Simulation summary

[r2SCAN meta-GGA] amorphous TiO2, interstitial Na, mean over sites (remark: the same calculation in HSE06 failed its lab check; a learned potential made the glass): (+1/0) charge transition level above the VBM = 2.84 eV
[HSE06 hybrid DFT] non-crystalline Al–O (40 at.% Al and 60 at.% O), La atom occupying an Al site (La_{Al}) (remark: this method failed its lab check; a learned potential made the glass; the carrier often lies away from the defect): site-to-site spread (1σ) of the (+1/0) transition level above the valence band maximum = 0.22 eV
[r²SCAN+rVV10] non-crystalline hafnium zirconium scandium oxynitride (Zr/(Hf+Zr+Sc) = 0.3, Sc/(Hf+Zr+Sc) = 0.09, N/(N+O) = 0.18) (remark: a learned potential made the glass): density (d) = 7.974 g/cm^3, modulus of elasticity in tension = 145.223 GPa, average cation coordination number = 6.200, bond length (mean) = 2.128 Å, energy of formation = -3.320 eV per atom
[r²SCAN+rVV10] non-crystalline Ga₀.₃₄In₀.₃₃Zn₀.₃₃O₁.₃₃ (remark: a learned potential made the glass; this method failed its lab check; its conductivities tend to be low): κAF(600 K) = 0.873 W/m·K